DFT results

crystal, symmetry, method, result
In2F3, C2/m, r²SCAN shifted to the HSE06 gap, n_∞ 2.07; electronic contribution to the dielectric constant 4.27; n(589 nm) 2.25; Δn (long-wavelength limit) 0.165; birefringence at 589 nm 0.233; photon energy at which the direct absorption coefficient reaches 1 μm⁻¹ 2.67 eV
Sr5(AsO4)3Cl, P6_3/m, r²SCAN shifted to the HSE06 gap, n_∞ 1.72; electronic contribution to the dielectric constant 2.95; n(589 nm) 1.74; Δn (long-wavelength limit) 0.002; birefringence at 589 nm 0.002; V-number 57
ZnAl2Te4, I-4, r²SCAN+rVV10 shifted to the HSE06 gap, n_∞ 2.72; electronic contribution to the dielectric constant 7.37; n(589 nm) 2.97; Δn (long-wavelength limit) 0.003; birefringence at 589 nm 0.014; photon energy at which the direct absorption coefficient reaches 1 μm⁻¹ 2.63 eV
rubidium cadmium bromide (Rb3Cd2Br7), I4/mmm, r²SCAN+rVV10 shifted to the HSE06 gap, n_∞ 1.82; electronic contribution to the dielectric constant 3.30; n(589 nm) 1.87; Δn (long-wavelength limit) 0.004; birefringence at 589 nm 0.004; V-number 19